monoclinic HfO<sub>2</sub>, fluorine–hydrogen complex (F<sub>O</sub>–H<sub>i</sub>), O site with 3 Hf ligands, mean bond length 2.08 Å, net spin moment 0 μB when the charge is +2 and 1 μB when it is +1 by HSE06 (remark: one charge is never the lowest (negative U); the pair isn't bound at some charges; such values missed their lab check) => E(q = +2, R<sub>eq</sub> of q = +1) − E(q = +2, R<sub>eq</sub> of q = +2) 1.02 eV, Huang–Rhys factor for lattice relaxation after the charge-state change +1 → +2, evaluated in charge state +2 25, effective vibrational energy ħΩ of the charge +2 state along the +2/+1 configuration coordinate 33 meV, effective vibrational energy ħΩ of the charge +1 state along the +2/+1 configuration coordinate 29 meV
beta-Si<sub>3</sub>N<sub>4</sub>, vacancy–vacancy complex (Va<sub>N</sub>–Va<sub>Si</sub>), 3-fold Si-coordinated N site, mean distance 1.74 Å, total magnetic moment 0 μB for q = -1 and 1 μB for q = -2, metastable configuration for q = -2 by HISS (remark: a lower electronic state was found; one charge is never the lowest (negative U); such values missed their lab check) => E(q = -1, R<sub>eq</sub> of q = -2) − E(q = -1, R<sub>eq</sub> of q = -1) 2.96 eV, E(q = -2, R<sub>eq</sub> of q = -1) − E(q = -2, R<sub>eq</sub> of q = -2) 3.40 eV
α-quartz SiO2 in P3221, C on O's site, net spin 2 μB at charge 0 and 1 μB at charge -1 by r2SCAN (remark: such values missed their lab check) => E(q = 0, R<sub>eq</sub> of q = -1) − E(q = 0, R<sub>eq</sub> of q = 0) 1.27 eV, Huang–Rhys factor for lattice relaxation after the charge-state change -1 → 0, evaluated in charge state 0 24, effective vibrational energy ħΩ of the charge 0 state along the 0/-1 configuration coordinate 43 meV, E(q = -1, R<sub>eq</sub> of q = 0) − E(q = -1, R<sub>eq</sub> of q = -1) 1.26 eV, Huang–Rhys factor for lattice relaxation after the charge-state change 0 → -1, evaluated in charge state -1 25, effective vibrational energy ħΩ of the charge -1 state along the 0/-1 configuration coordinate 43 meV
diamond cubic Si in Fd-3m, Te on Si's site next to a vacancy of Si, net spin 2 μB at charge 0 and 1 μB at charge -1 by DD-r2SCAN (remark: the spin is unsure; such values missed their lab check) => E(q = 0, R<sub>eq</sub> of q = -1) − E(q = 0, R<sub>eq</sub> of q = 0) 0.19 eV, Huang–Rhys factor for lattice relaxation after the charge-state change -1 → 0, evaluated in charge state 0 12, effective vibrational energy ħΩ of the charge 0 state along the 0/-1 configuration coordinate 16 meV, E(q = -1, R<sub>eq</sub> of q = 0) − E(q = -1, R<sub>eq</sub> of q = -1) 0.17 eV, Huang–Rhys factor for lattice relaxation after the charge-state change 0 → -1, evaluated in charge state -1 11, effective vibrational energy ħΩ of the charge -1 state along the 0/-1 configuration coordinate 15 meV
4H-SiC, molybdenum on the silicon site (Mo<sub>Si</sub>), at the k site of Si, total magnetic moment 1 μ_B for q = +1 and 2 μ_B for q = 0 by HSE06 (remark: such values missed their lab check) => E(q = +1, R<sub>eq</sub> of q = 0) − E(q = +1, R<sub>eq</sub> of q = +1) 0.34 eV, Huang–Rhys factor for lattice relaxation after the charge-state change 0 → +1, evaluated in charge state +1 4.1, effective vibrational energy ħΩ of the charge +1 state along the +1/0 configuration coordinate 73 meV, E(q = 0, R<sub>eq</sub> of q = +1) − E(q = 0, R<sub>eq</sub> of q = 0) 0.33 eV, Huang–Rhys factor for lattice relaxation after the charge-state change +1 → 0, evaluated in charge state 0 4.1, effective vibrational energy ħΩ of the charge 0 state along the +1/0 configuration coordinate 72 meV
wurtzite GaN, calcium on the gallium site (Ca<sub>Ga</sub>), M<sub>tot</sub> = 1 μ_B at q = 0, M<sub>tot</sub> = 0 μ_B at q = -1 by DD-r2SCAN (remark: from an extrapolated curve; such values missed their lab check) => E(q = 0, R<sub>eq</sub> of q = -1) − E(q = 0, R<sub>eq</sub> of q = 0) 0.57 eV, Huang–Rhys factor for lattice relaxation after the charge-state change -1 → 0, evaluated in charge state 0 15